Simulation summary

Calculations on missing O atom with 2 F atoms added, near the boundary of amorphous La$_2$O$_3$ on amorphous HfO$_2$ (0.5 Å into the amorphous HfO2 from interface 1) with TASK (remark: one site in one model; shallow levels aren't counted; includes a wider rearrangement of the stack; its depth differs with its charge) yield a stable charge with the Fermi level at the VBM of amorphous La2O3 of 3 e and a stable charge with the Fermi level at the CBM of amorphous La2O3 of 0.00 e.
With HSE06, we obtain for a-La$_2$O$_3$/a-SiO$_2$ interface with a nearby oxygen vacancy (3.1 Å into the amorphous La2O3 from interface 1) (remark: one site in one model; shallow levels aren't counted; a lower structure may be missing) a stable charge with the Fermi level at the VBM of amorphous La2O3 of 2 e and a stable charge with the Fermi level at the CBM of amorphous La2O3 of -1 e.